Calculated properties

formula	system	functional	remark	result
H-Ge(111) surface with each top Ge atom singly terminated	etch step (*Ge)SiBr3 + HCl(g) → *GeH + SiBr3Cl(g) (HCl breaking the last Si-Ge back bond), 1.25 nm² cell	RPBE//r2SCAN+rVV10	not checked against measurements	E_ads of the reactant (negative if bound) 0.10 eV; ΔE (separated reactants → separated products) -0.80 eV; reaction energy before product desorption (relative to isolated reactants) -0.63 eV; desorption energy E_des of the volatile product -0.17 eV
hydroxylated α-cristobalite SiO2(101) (single silanols, 4.9 OH/nm²)	reaction O-AlMe(OH)* + H2O → O-Al(OH)2* + CH4 (co-reactant's ligand exchange; following O-H* + AlMe3 → O-AlMe2* + CH4 and then O-AlMe2* + H2O → O-AlMe(OH)* + CH4; the grafted Al is bonded to one O and one OH of the surface), 1.63 nm² cell	HSE06-D3(BJ)//r2SCAN+rVV10 with a CCSD(T) cluster correction	not checked against measurements; includes a rearrangement of the surface	E_ads before reaction (negative = bound) -1.03 eV
NH2/NH-terminated β-Si3N4(0001) (6.0 and 6.0 nm⁻², respectively)	reaction N-H* + W(NtBu)2(NMe2)2 → N-W(NtBu)(NHtBu)(NMe2)2* (addition across a double bond), 1.50 nm² cell	rev-vdW-DF2//r2SCAN+rVV10	not checked against measurements	E_ads before reaction (negative = bound) -0.71 eV; ΔE_rxn (separated reactants → product) 0.20 eV; ΔE from the isolated reactants to the product at the lowest-energy site found -0.11 eV
clean Si(001)-2×1	reaction SiH3Cl(g) → SiH2Cl* + H* (dissociative adsorption) at facing atoms of two dimer rows (bare Si and bare Si), 2.36 nm² cell	rev-vdW-DF2//r2SCAN+rVV10	not checked against measurements	E_ads before reaction (negative = bound) -0.53 eV